Simulation summary

adsorbate-free W (110) facet, C atom (bonded to 3 H and C) of intact adsorbed MeCHO, areal coverage of 0.88 per square nanometer by RPBE ΔSCF on r2SCAN+rVV10 geometries (remark: not checked against measurements) => core-level C 1s binding-energy shift (relative to C bonded to 3 H and C in gaseous MeCHO, after adding the adsorbate-free surface's work function) -1.94 eV
α-cristobalite SiO2(101) with 4.9 single silanols per nm², C atom (in C9H24N3Zr; bonded to 2 H, N and C; one of 3 alike) of the adsorbed product of the step O-H* + Zr(NEtMe)4 → O-Zr(NEtMe)3* + HNEtMe, coverage 0.61 per nm² by r2SCAN ΔSCF on r2SCAN+rVV10 geometries (remark: not checked against measurements; the product may have lower forms) => core-level C 1s binding-energy shift (relative to C bonded to 2 H, N and C in gaseous Zr(NEtMe)4) 0.06 eV, initial-state part of the C 1s shift (relative to C bonded to 2 H, N and C in gaseous Zr(NEtMe)4) 0.56 eV, final-state (screening) part of the C 1s shift (relative to C bonded to 2 H, N and C in gaseous Zr(NEtMe)4) -0.50 eV
Ru(0001)-p(2×2)-O (θ = 1/4, hcp sites), C atom (in C4H12N2Si; bonded to 3 H and N; C-N 1.46 Å; one of 2 alike) of reacted SiH2(NMe2)2 (split into C4H12N2Si (on O and Ru) and 2 × H (on Ru)), areal coverage of 0.99 per square nanometer by RPBE ΔSCF on r2SCAN+rVV10 geometries (remark: not checked against measurements; other products may be lower; the hole is probably overscreened in this small cell) => core-level C 1s binding-energy shift (relative to C bonded to 3 H and N in gaseous SiH2(NMe2)2, after adding the adsorbate-free surface's work function) -0.69 eV
monoclinic hafnia, fluorine substituting for oxygen complexed with carbon substituting for oxygen, charge -1, on the O site with 4 Hf at 2.14 to 2.25 Å and the O site with 3 Hf at 2.04 to 2.14 Å, atom: C with 4 Hf at 2.11 to 2.14 Å, 1 F at 2.60 Å and 2 O at 2.68 to 2.73 Å, part of the defect by HSE06 ΔSCF on r2SCAN geometries (remark: such values missed their lab check) => core-level C 1s binding-energy shift (relative to interstitial C at charge +4) -12.19 eV
bare a-InGaZnO4, C atom (bonded to 3 H and Al; C-Al 2.03 Å) of intact adsorbed AlMe3, areal coverage of 0.86 per square nanometer by HSE06 ΔSCF on r2SCAN+rVV10 geometries (remark: not checked against measurements; one small patch, and a learned potential made the glass; at best metastable, as a reacted form is lower) => core-level C 1s binding-energy shift (relative to C bonded to 3 H and Al in gaseous AlMe3) 0.21 eV
O(2×1)/Mo(110) with threefold-hollow adsorption at θ_O = 0.5, C atom (bonded to H, C and S; one of 2 alike) of intact adsorbed thiophene, areal coverage of 0.89 per square nanometer by RPBE ΔSCF on r2SCAN+rVV10 geometries (remark: not checked against measurements) => core-level C 1s binding-energy shift (relative to C bonded to H, C and S in gaseous thiophene, after adding the adsorbate-free surface's work function) -1.29 eV
bare bixbyite In2O3(111), C atom (in C2H5S; bonded to 2 H, C and S) of reacted EtSH (split into C2H5S (on In) and H (on O)), coverage 0.56 per nm² by r2SCAN ΔSCF on r2SCAN+rVV10 geometries (remark: not checked against measurements; other products may be lower) => core-level C 1s binding-energy shift (relative to C bonded to 2 H, C and S in gaseous EtSH) -1.03 eV, initial-state part of the C 1s shift (relative to C bonded to 2 H, C and S in gaseous EtSH) 0.46 eV, final-state (screening) part of the C 1s shift (relative to C bonded to 2 H, C and S in gaseous EtSH) -1.49 eV
bare RuAl(110), C atom (in C2H7NSi; bonded to 3 H and N; one of 2 alike) of reacted SiH3(NMe2) (split into C2H7NSi (on Al and Ru) and 2 × H (on Ru)), coverage 1.00 per nm² by PBEsol ΔSCF on r2SCAN+rVV10 geometries (remark: not checked against measurements; other products may be lower) => core-level C 1s binding-energy shift (relative to C bonded to 3 H and N in gaseous SiH3(NMe2), after adding the adsorbate-free surface's work function) -1.51 eV
bare, unpassivated (0001) surface of the α polymorph of Al2O3, C atom (bonded to 2 C and N) of intact adsorbed aniline, areal coverage of 0.73 per square nanometer by PBEsol ΔSCF on r2SCAN+rVV10 geometries (remark: not checked against measurements) => core-level C 1s binding-energy shift (relative to C bonded to N and 2 C in gaseous aniline) 0.55 eV
diamond (carbon), native carbon interstitial complexed with a substitutional arsenic dopant, charge -1, atom: C with 3 C at 1.33 to 1.38 Å, part of the defect by r2SCAN ΔSCF (remark: such values missed their lab check) => core-level C 1s binding-energy shift (relative to the perfect crystal) -6.31 eV, initial-state part of the C 1s shift (relative to the perfect crystal) -5.98 eV, final-state (screening) part of the C 1s shift (relative to the perfect crystal) -0.33 eV
bare NiAl(110), C atom (bonded to N and 2 C; 3.8 Å above the adsorbate-free surface's top heavy atom) of intact adsorbed benzotriazole, coverage 1.08 per nm² by PBEsol ΔSCF on r2SCAN+rVV10 geometries (remark: not checked against measurements) => core-level C 1s binding-energy shift (relative to C bonded to N and 2 C in gaseous benzotriazole, 1.36, 1.39 and 1.41 Å from its heavy neighbours, after adding the adsorbate-free surface's work function) -0.65 eV
Si(100)-(2×1) slab with one OH at the same end of every dimer in a row and one H at the opposite end, C atom (bonded to 2 H, C and Al; one of 3 alike) of intact adsorbed AlEt3, areal coverage of 0.85 per square nanometer by HSE06 ΔSCF on r2SCAN+rVV10 geometries (remark: not checked against measurements) => core-level C 1s binding-energy shift (relative to C bonded to 2 H, C and Al in gaseous AlEt3) -2.25 eV
adsorbate-free Cu (111) facet, C atom (bonded to H, 2 C and Hf; one of 10 alike) of intact adsorbed HfCp2Cl2, areal coverage of 1.14 per square nanometer by PBEsol ΔSCF on r2SCAN+rVV10 geometries (remark: not checked against measurements) => core-level C 1s binding-energy shift (relative to C bonded to H, 2 C and Hf in gaseous HfCp2Cl2, after adding the adsorbate-free surface's work function) -0.89 eV
bare CoSi2(111), ending in a Si-Co-Si trilayer, C atom (bonded to 3 H and C; C-C 1.48 Å) of intact adsorbed acetylacetone (enol), coverage 0.91 per nm² by r2SCAN ΔSCF on r2SCAN+rVV10 geometries (remark: not checked against measurements) => core-level C 1s binding-energy shift (relative to C bonded to 3 H and C in gaseous Hacac, 1.49 Å from its heavy neighbour, after adding the adsorbate-free surface's work function) -0.75 eV, initial-state part of the C 1s shift (relative to C bonded to 3 H and C in gaseous Hacac, 1.49 Å from its heavy neighbour, after adding the adsorbate-free surface's work function) 1.30 eV, final-state (screening) part of the C 1s shift (relative to C bonded to 3 H and C in gaseous Hacac, 1.49 Å from its heavy neighbour, after adding the adsorbate-free surface's work function) -2.05 eV
clean (001) face of TiSi2 in the C54 structure, C atom (bonded to 3 H and N; one of 2 alike) of intact adsorbed SiMe3(NMe2), areal coverage of 0.64 per square nanometer by PBEsol ΔSCF on r2SCAN+rVV10 geometries (remark: not checked against measurements; the thin slab distorts; the surface is metastable, as it has a lower form; a bond of the surface opens) => core-level C 1s binding-energy shift (relative to C bonded to 3 H and N in gaseous SiMe3(NMe2), after adding the adsorbate-free surface's work function) -1.16 eV
bare NiSi(010), in the setting Pnma, whose b is the shortest axis, C atom (bonded to H and 2 C, and to Ni of the surface; one of 2 alike) of intact adsorbed benzene, coverage 0.89 per nm² by RPBE ΔSCF on r2SCAN+rVV10 geometries (remark: not checked against measurements; the thin slab distorts; the surface is metastable, as it has a lower form) => core-level C 1s binding-energy shift (relative to C bonded to H and 2 C in gaseous C6H6, after adding the adsorbate-free surface's work function) -1.23 eV
hydroxylated (-111) face of monoclinic-phase ZrO2 bearing 4.5 bridging OH groups per square nanometer, C atom (bonded to 3 H and N; one of 4 alike) of intact adsorbed SiMe2(NMe2)2, areal coverage of 0.75 per square nanometer by HSE06 ΔSCF on r2SCAN+rVV10 geometries (remark: not checked against measurements; a bond of the surface opens) => core-level C 1s binding-energy shift (relative to C bonded to 3 H and N in gaseous SiMe2(NMe2)2) -0.55 eV
SiO2/4H-SiC(11-20) interface, C atom (bonded to 4 Si at 1.82 to 1.88 Å; 1.8 Å from the defect's centre; 2.3 Å into the 4H-SiC from the interface) at a Si dangling bond (backed by three C) (charge 0; spin moment 1 μB; 0.8 Å into the 4H-SiC from the interface) in a stack by HSE06 ΔSCF (remark: atoms' shifts narrowly missed their lab check; one small model of the interface; the mean of any spin-split line) => core-level C 1s binding-energy shift (relative to the mean line inside the 4H-SiC without the defect) -0.15 eV
bare TiN(100) surface, C atom (bonded to 3 H and O) of intact adsorbed MeOH, areal coverage of 0.86 per square nanometer by r2SCAN ΔSCF on r2SCAN+rVV10 geometries (remark: not checked against measurements) => core-level C 1s binding-energy shift (relative to C bonded to 3 H and O in gaseous MeOH, after adding the adsorbate-free surface's work function) -1.88 eV, initial-state part of the C 1s shift (relative to C bonded to 3 H and O in gaseous MeOH, after adding the adsorbate-free surface's work function) 0.74 eV, final-state (screening) part of the C 1s shift (relative to C bonded to 3 H and O in gaseous MeOH, after adding the adsorbate-free surface's work function) -2.62 eV
bare AlN(10-10), C atom (in CH3; bonded to 3 H, and to Al of the surface) of reacted SiMe4 (split into C3H9Si (on Al and N) and CH3 (on Al)), coverage 1.08 per nm² by r2SCAN ΔSCF on r2SCAN+rVV10 geometries (remark: not checked against measurements; other products may be lower) => core-level C 1s binding-energy shift (relative to C bonded to 3 H and Si in gaseous SiMe4) -1.92 eV, initial-state part of the C 1s shift (relative to C bonded to 3 H and Si in gaseous SiMe4) -0.46 eV, final-state (screening) part of the C 1s shift (relative to C bonded to 3 H and Si in gaseous SiMe4) -1.46 eV
bare cubic TaN(100), distorted, C atom (bonded to O and Mo, and to 2 Ta of the surface; one of 2 alike) of intact adsorbed Mo(CO)6, coverage 0.65 per nm² by r2SCAN ΔSCF on r2SCAN+rVV10 geometries (remark: not checked against measurements; the thin slab distorts; the surface is metastable, as it has a lower form; the slab is probably too thin, so it may be 0.4 eV off) => core-level C 1s binding-energy shift (relative to C bonded to O and Mo in gaseous hexacarbonylmolybdenum, after adding the adsorbate-free surface's work function) -5.77 eV, initial-state part of the C 1s shift (relative to C bonded to O and Mo in gaseous hexacarbonylmolybdenum, after adding the adsorbate-free surface's work function) -2.01 eV, final-state (screening) part of the C 1s shift (relative to C bonded to O and Mo in gaseous hexacarbonylmolybdenum, after adding the adsorbate-free surface's work function) -3.76 eV